DFT results

SnRb4SbI3 (P3m1) by r2SCAN+rVV10 -> density ρ 4.07 g/cm³, formation energy with respect to competing phases 43 meV/atom, energy of cohesion 2.79 eV per atom
Co2AsO6 (C2/m) by DFT (r2SCAN) -> density ρ 5.01 g/cm³, formation energy with respect to competing phases 43 meV/atom, energy of cohesion 4.46 eV per atom
WTiMn2O6 (R3) by DFT (r2SCAN) -> density ρ 6.65 g/cm³, energy of cohesion 5.94 eV per atom, density of states at the Fermi level 0.239 per eV per atom
pyrochlore Ru2Cd2O7 by DFT (r2SCAN) -> density ρ 6.88 g/cm³, formation energy with respect to competing phases -99 meV/atom, energy of cohesion 4.36 eV per atom